Calculated properties

Formula; Symmetry; Case; Theory; Result
Hf3ZrS7Te; #156; Ta substitutional on Zr (Ta_Zr), 1 in 4; r2SCAN+D3(BJ); "lattice constant a 3.651 Å; lattice constant c 24.07 Å; mean distance from the doped site to its 3 nearest neighbours 2.462 Å; change in volume per atom -1.009 %"
Ag2CdSnSe4; #6; Cl substitutional on Se (Cl_Se) (site 1 of 4), 6.25% Cl; r²SCAN; "lattice constant a 7.021 Å; lattice constant b 4.338 Å; lattice constant c 7.445 Å; mean distance from the doped site to its 4 nearest neighbours 2.763 Å; change in volume per atom 0.231 %"